Q: What does DD-r²SCANH give for KSiB$_5$ in P4mm?
A: The lowest direct band-to-band transition energy minus band gap in DD-r2SCANH is 0.00 eV.

Task: estimate the DD-r²SCANH with spin-orbit coupling result for SnCdS$_2$ in R-3m.
Answer: lowest direct band-to-band transition energy minus band gap in DD-r2SCANH 0.47 eV

Q: What does DD-r²SCANH give for lithium aluminium oxide in P4$_1$2$_1$2?
A: The lowest direct band-to-band transition energy minus band gap in DD-r2SCANH is 0.00 eV.

Q: What does DD-r²SCANH with spin-orbit coupling give for La3Ga5SiO14 in P3?
A: The lowest direct band-to-band transition energy minus band gap in DD-r2SCANH is 0.01 eV.

Task: estimate the DD-r²SCANH with spin-orbit coupling result for Mg$_3$Si$_2$Te$_6$ in P-31c.
Answer: lowest direct band-to-band transition energy minus band gap in DD-r2SCANH 0.00 eV

Task: estimate the DD-r²SCANH with spin-orbit coupling result for double perovskite AlSr$_2$SbO$_6$.
Answer: lowest direct band-to-band transition energy minus band gap in DD-r2SCANH 0.00 eV

Task: estimate the DD-r²SCANH with spin-orbit coupling result for CsAsO$_3$ in Pbcm.
Answer: lowest direct band-to-band transition energy minus band gap in DD-r2SCANH 0.02 eV

Task: estimate the DD-r²SCANH with spin-orbit coupling result for AlCuGe$_2$N$_4$ in Pc.
Answer: lowest direct band-to-band transition energy minus band gap in DD-r2SCANH 0.00 eV

Task: estimate the DD-r²SCANH with spin-orbit coupling result for Na2CuVSe4 in C2.
Answer: lowest direct band-to-band transition energy minus band gap in DD-r2SCANH 0.16 eV

Task: estimate the DD-r²SCANH with spin-orbit coupling result for indium(I) tetrafluoroborate in Pnma.
Answer: lowest direct band-to-band transition energy minus band gap in DD-r2SCANH 0.01 eV

Q: What does DD-r²SCANH with spin-orbit coupling give for GaZn$_2$SbN$_4$ in P-3m1?
A: The lowest direct band-to-band transition energy minus band gap in DD-r2SCANH is 0.07 eV.

Task: estimate the DD-r²SCANH with spin-orbit coupling result for Cs3RbPtTe in Pmn21.
Answer: lowest direct band-to-band transition energy minus band gap in DD-r2SCANH 0.03 eV